Simulation summary

r²SCAN+rVV10 gives zinc blende Zn0.67Mg0.33O with Ga on 8.33% of the cation sites and compensating vacancies on 4.17% of the cation sites (stress-free, one quasi-random Zn26Mg16Ga4O48 cell) an O effective coordination number of 3.8 and a mean bond length around O of 1.951 Å.

DFT-HSE06 gives interstitial oxygen near the SiO2-on-Si0.75Ge0.25(001) interface, Si0.75Ge0.25 strained to Si (0.8-Å depth in Si0.75Ge0.25 relative to interface 2, 2 Si first neighbours at q = 0 versus 2 at q = -2) (remark: one site in one model; a metastable level; its rebonding leaves an atom further out short of a bond; this method missed its lab check) a defect level above the Si0.75Ge0.25 VBM for a change of charge from -1 to -2 with atoms frozen in the initial-state geometry of 0.76 eV, a reorganisation energy released in charge state -2 after vertical charge transition from -1 of 0.35 eV and a mass-weighted displacement ΔQ between charge states -1 and -2 of 2.7 amu^½ Å.

PBEsol on r²SCAN geometries gives a Ca dopant on a Ni site in NiSi (nickel monosilicide) [Pnma] (remark: not checked against measurements) a dissolution energy of Ca with elemental bulk Ca and Ni as reference states of 4.37 eV.

DD-PBE0 on HSE06 geometries predicts that a Be–vacancy defect pair (Be_Ga–V_Ga) in GaN (gallium nitride) (-2 charge state, S = 1, near-C1 symmetry) has a total spin population on the Be atoms of 0.00 electrons, a total spin population on the Ga atoms of -0.01 electrons and a total spin population on the N atoms of 2.02 electrons.